Calculated properties

orthorhombic CdSrBa4O6 (Pmmm) was studied in PBE+D3, where its volume equals 19.1 Å3/atom.